compound	system	theory	remark	log10 of the uptake rate on Cu(111) over that on SiOCH (150 °C)	log10 of the uptake rate on Cu(111) over that on SiOCH (250 °C)	log10 of the uptake rate on Cu(111) over that on SiOCH (350 °C)
Cu(111) (bare) versus SiOCH, represented by methylated amorphous SiO₂ with 2.8 Si–CH₃ and 1.4 OH per nm²	initial uptake of bis(1-dimethylamino-2-propoxo)copper with no inhibitor, P_prec = 10 Pa	transition-state theory on optB88-vdW//r2SCAN+rVV10 (no better than guessing on published processes)	r2SCAN+rVV10 missed its lab check on sticking probabilities; first steps on ideal surfaces, not a film's selectivity; one patch of a glass that a learned potential made; the slab may have a lower form; this approach missed its lab check on selectivity; uptake on Cu(111) may be too high	0.0	0.0	0.0